Simulation summary

Within DFT-r2SCAN, a (10-11)-oriented surface of Hg2Er (P6/mmm) is found to have an electron work function of 3.83 eV.

A (0001)-oriented surface of TaSi2P4 (P63/mmc) was studied in r2SCAN+D4, where its electron work function equals 5.42 eV.

A (100)-oriented surface of Be4Cu3Pt (I4/mmm) was studied in DFT-r2SCAN, where its electron work function equals 5.10 eV.

Within DFT-r2SCAN, the (103) surface of Ta3Re (Immm) is found to have an electron work function of 3.80 eV.

A (10-12)-oriented surface of four-layer hexagonal barium ruthenate was studied in DFT-r2SCAN, where its electron work function equals 4.07 eV.

Within DFT-PBEsol, a (111)-oriented surface of AlOs4Si3 (P4/mmm) is found to have an electron work function of 5.02 eV.

A (10-10)-oriented surface of TaCuSe2 (P63mc) was studied in DFT-r2SCAN, where its electron work function equals 4.86 eV.

Within DFT-r2SCAN, a (001)-oriented surface of WNb3 (Pmma) is found to have an electron work function of 3.69 eV.

Within DFT-r2SCAN, a (101)-oriented surface of Hg2Mg4Si (P4/mmm) is found to have an electron work function of 3.57 eV.

A (221)-oriented surface of NiSc (Pm-3m) (spin-paired calculation) was studied in DFT-r2SCAN, where its electron work function equals 3.37 eV.

A (0001)-oriented surface of Pd3MgCa2 (R-3m) was studied in DFT-r2SCAN, where its electron work function equals 2.89 eV.

Within DFT-r2SCAN, a (110)-oriented surface of ZrHf2N (Cmmm) is found to have an electron work function of 3.67 eV.

A (0001)-oriented surface of Pb3Ac5Ge (P63/mcm) was studied in DFT-r2SCAN, where its electron work function equals 2.71 eV.

A (312)-oriented surface of Mo3W2Mg3N10 (Cmcm) was studied in DFT-r2SCAN, where its electron work function equals 5.03 eV.

Within DFT-r2SCAN, a (20-21)-oriented surface of GaPt (P6/mmm) is found to have an electron work function of 4.67 eV.

Within DFT-r2SCAN, a (010)-oriented surface of NiSc2S (Cmcm) (spin-paired calculation) is found to have an electron work function of 3.33 eV.

A (310)-oriented surface of AlSc2Si2 (P4/mbm) was studied in DFT-PBEsol, where its electron work function equals 3.93 eV.

The (11-22) surface of PdPb (P63/mmc) was studied in DFT-r2SCAN, where its electron work function equals 4.06 eV.

A (10-10)-oriented surface of sodium titanium disulfide (P63/mmc) was studied in DFT-r2SCAN, where its electron work function equals 3.36 eV.

A (001)-oriented surface of NbTi4N5 (I4/m) was studied in DFT-r2SCAN, where its electron work function equals 2.81 eV.

Within DFT-r2SCAN, a (211)-oriented surface of Al2Ni (Fm-3m) (spin-paired calculation) is found to have an electron work function of 4.20 eV.

The (0001) surface of Mg6Sn2Sb (P-3m1) was studied in DFT-r2SCAN, where its electron work function equals 2.67 eV.

A (210)-oriented surface of BeTc5Si2 (I4/mcm) was studied in DFT-r2SCAN, where its electron work function equals 4.72 eV.

Within DFT-r2SCAN, a (01-15)-oriented surface of Y3CaO2N2 (R-3m) is found to have an electron work function of 2.45 eV.